rock-salt calcium sulfide in Fm-3m, +2% [001] uniaxial strain, lateral dimensions fixed | DFT (PBEsol) (remark: doubtful) | mean electron mass: 0.41 electron masses
trigonal AlB5N6 in P31m | DFT (PBEsol) | mean electron mass: 0.45 electron masses
tetragonal ordered Sc0.5Al0.5N in P-4m2, biaxially strained by +0.75% in the (100) plane | DFT (LDA) | mean electron mass: 0.62 electron masses
gallium arsenide, +3% [001] uniaxial strain | DFT (PBE) (remark: doubtful: the gap is so narrow that the bands may be inverted) | mean electron mass: 0.02 electron masses [lab value: unstrained GaAs (zincblende, F-43m): electron mass = 0.07 m_e]
3C-SiC in F-43m, +1.5% biaxial strain in the (110) plane | GLLB-SC | mean electron mass: 0.31 electron masses [lab value: unstrained SiC (zincblende, F-43m): electron mass = 0.31 m_e]
zinc-blende ZnSe in F-43m | DFT (PBEsol) | mean electron mass: 0.09 electron masses [lab value: electron mass = 0.137 m_e (bare mass, polaron effect removed, cyclotron resonance)]
tetragonal Ga2ScN3 in I-4m2, lattice parameters set to Ga2AlN3 values | optB88-vdW | mean electron mass: 0.27 electron masses
trigonal AlBP2 in P3m1 | WC | mean electron mass: 0.28 electron masses
hieratite (potassium hexafluorosilicate) | DFT (PBE) | mean electron mass: 0.57 electron masses
rock-salt NaBr in Fm-3m | DFT (PBE) | mean electron mass: 0.32 electron masses
anatase TiO2 in I41/amd, +1% biaxial strain in the (001) plane | DFT (r2SCAN) | mean electron mass: 0.62 electron masses [lab value: unstrained TiO2 (anatase, I41/amd): electron mass = 1 m_e (smallest effective mass, slightly oxygen-deficient)]
tetragonal GaAl2P2N in I-4m2 | DFT (PBEsol) | mean electron mass: 0.11 electron masses